Formula & Space group & Case & Method & Remark & Result \\
\hline
TaSi2 & P6_222 & Rh_i & RPBE on r2SCAN geometries & not checked against measurements & solution energy (against bulk Rh) 2.08 eV \\
MgO & Fm-3m & Cu on Mg's site, net spin 1 μB at charge 0 and 0 μB at charge -1 & r2SCAN + one-dimensional multiphonon theory with HSE06 coupling & from an extrapolated curve; other routes probably dominate; such values missed their lab check badly, and real capture can be far faster & direct multiphonon capture cross-section at 300 K (hole capture at charge -1) 1.6e-23 cm² \\
wurtzite ZnO & P63mc & Cu on Zn's site next to a vacancy of O, charge 0, spin 1/2, about Cs symmetry, nucleus: Zn with 4 O at 1.96 to 2.00 Å, 3.22 Å from the atom with the most spin, mean of 2 alike & DD-PBE0 on HSE06 geometries & this charge is never the stable one; the isotropic part lacks core polarization & isotropic ⁶⁷Zn hyperfine coupling a -1.66 MHz; axial ⁶⁷Zn hyperfine coupling b (A∥ = a + 2b) -0.27 MHz \\
SiH3N(CH3)2* → SiH2N(CH3)2* + H* on Si/Ti-terminated Ti5Si3(0001) & - & - & r2SCAN+rVV10//rev-vdW-DF2 & the same calculation in rev-vdW-DF2 missed its lab check; run without spin, with rev-vdW-DF2's change with spin added; the program warned about an electronic state; it probably has a faster way to split & activation barrier from the adsorbed reactant 0.37 eV; energy of the transition state relative to the gas-phase reactant -2.86 eV \\
In2O3 in the amorphous state & - & O atom (bonded to 4 In at 2.12 to 2.24 Å), quenched sample no. 7, free of defects & r2SCAN with semicore states & such values missed their lab check; a learned potential made the glass & quadrupole coupling C_Q of ¹⁷O -1.63 MHz \\
second transition state in the aqueous cleavage of the Si-N bond of SiCl(OH)2-NHSiH3 (a cluster model of nitride with leftover Cl) by water (helped by NH3) & - & 3 further explicit waters, etchant at 1 mol/L, associative path; at this point: H transfer & B3LYP-D4/C-PCM & - & Si-N distance (bond to the leaving group) 1.901 Å; magnitude of the imaginary frequency 986 cm-1 \\
monoclinic Hf0.5Zr0.5O2 of space group P21/c doped with Gd (6.25% of cation sites) and Ge (3.12% of cation sites), compensated by vacancies on 1.56% of O sites & - & σ = 0, single SQS configuration, Zr15Hf14Gd2GeO63 & r2SCAN+rVV10 & - & mean static permittivity (at fixed strain) 18.4; lowest principal static permittivity (at fixed strain) 15.4; middle principal static permittivity (at fixed strain) 19.2; highest principal static permittivity (at fixed strain) 20.7 \\
NH3* + Br* → NH2* + HBr* on Mo(321) (6.3 Br/nm² precoverage) & - & in-plane cell area 1.11 nm² & rev-vdW-DF2 & not checked against measurements; the layer rearranges into a higher form than its reference, and a lower one may exist & reaction energy (each species adsorbed separately) 1.28 eV \\
C & Fd-3m & interstitial Li at the intrinsic stacking fault on (111), charge +1, relative to its lowest site in the bulk & r2SCAN (VASP) & not checked against measurements & site energy (1.0 Å from the fault's middle, beside 6 C) -1.038 eV; site energy (2.9 Å from the fault's middle, beside 4 C) -0.016 eV; site energy (3.4 Å from the fault's middle, beside 4 C) -0.009 eV; site energy (4.9 Å from the fault's middle, beside 4 C) -0.002 eV \\
Si(100)-(2×1), with one OH and one H on each dimer, and every OH on the same side of the row & - & C atom (in C4H12NSi; bonded to 3 H and C; one of 2 alike) of the adsorbed product of the step O-H* + SiH2(NEt2)2 → O-SiH2(NEt2)* + HNEt2, coverage 0.85 per nm² & HSE06 ΔSCF on r2SCAN+rVV10 geometries & not checked against measurements; the surface is metastable, as it has a lower form; the product may have lower forms & core-level C 1s binding-energy shift (relative to C bonded to 3 H and C in gaseous SiH2(NEt2)2) -0.48 eV \\
a free-standing (011) film of 8 cation layers cut from monoclinic (P21/c) Hf0.5Zr0.5O2 & - & Hf and Zr in alternate planes, with 1 × (O replaced by 2 Cl) on each face per 38 Å² cell & r2SCAN+rVV10 & not checked against measurements & effective coordination number in cation layer 1 (counted from the face with the higher vacuum level) 5.7; effective coordination number in cation layer 2 (counted from the face with the higher vacuum level) 6.4; effective coordination number in cation layer 3 (counted from the face with the higher vacuum level) 6.8; effective coordination number in cation layer 4 (counted from the face with the higher vacuum level) 6.7; effective coordination number in cation layer 5 (counted from the face with the higher vacuum level) 6.7; effective coordination number in cation layer 6 (counted from the face with the higher vacuum level) 6.7 \\
α-cristobalite SiO2(101) with 4.9 single silanols per nm² & - & band of the O-H stretch of hydrogen-bonded OH bonded to Si (one mode per cell) at the reacting site before the step O-Ru(EtCp)* + N2H4 → O-Ru(NHNH2)* + EtCpH (earlier: Ru(EtCp)(dmpd) binds at O-H and loses dmpd as Hdmpd; dmpd = 2,4-dimethylpentadienyl), 1.6 nm² cell & DFT (PBEsol) & not checked against measurements; another conformer than in r2SCAN+rVV10; rough, from few k-points & infrared intensity (per cell, summed over both in-plane directions) 1500 km/mol \\
bare (0001) facet of β-phase Si3N4 & - & band of the Si-N stretch of N bonded to two C and Si (mixed with the symmetric N-C stretch of CH3 bonded to N; one mode per cell) at the reacting site after the step SiMe3(NMe2) → SiMe3* + NMe2*, in-plane cell area of 1.5 nm² & rev-vdW-DF2 & the product may have lower forms & mean length of the stretching bonds 1.713 Å \\
clean Pt(111) & - & Hf atom (bonded to 4 N, and to 2 Pt of the surface) of intact adsorbed Hf(NMe2)4, adsorbed at a surface density of 0.94 × 10¹⁴ per cm² & PBEsol ΔSCF on r2SCAN+rVV10 geometries & its lab check passed, but had no case like this; its calibration, in a metal, may not carry over; less sure for a transition metal in a compound & core-level Hf 4f7/2 binding energy (from the Fermi level, calibrated to one measured line) 14.92 eV \\
redox couple [GeCl2(OH)2(H2O)] + 2 H⁺ + 2 e⁻ ⇌ [GeCl2(H2O)] + 2 H2O (aq) & - & - & DLPNO-CCSD(T)/CBS//B3LYP-D4 plus ωB97M-V/SMD solvation with no outer waters & the same calculation in ωB97M-V/SMD missed its lab check; the method's mean absolute error on like measurements is 0.29 V & standard reduction potential vs SHE 0.12 V \\
amorphous InGaZnO4 with 6.9 OH per nm² & - & band of the O-H stretch of hydrogen-bonded OH bonded to Ga and In (one mode per cell) at the reacting site before the step O-H* + WF6 → O-WF5* + HF, 1.2 nm² cell & r2SCAN+rVV10 & one small patch, and a learned potential made the glass & mean length of the stretching bonds 0.983 Å; Cartesian force constant between the bond's two atoms (along the bond) 40.0 eV/Å²; hydrogen-bond length from H to O 1.81 Å \\